formula  system  functional  remark  change in oxygen K-edge X-ray absorption onset energy from that of the same atom without the defect [eV]  O K-edge absorption centroid shift relative to the same atom without the defect [eV]
amorphous In-Ga oxide (In:Ga = 2:1)  O atom (neighbours Ga at 1.88 Å (which has 5 O), Ga at 1.98 Å (6 O), In at 2.18 Å (5 O), In at 2.50 Å (4 O); 2.75 Å from the defect) at an O vacancy (charge 0; the missing O was bonded to 4 In; nearest metals In at 1.6 Å, In at 2.2 Å, In at 2.2 Å, In at 2.6 Å and In at 3.6 Å)  r2SCAN with half a core hole  such values missed their lab check; a learned potential made the glass  -0.86  -0.49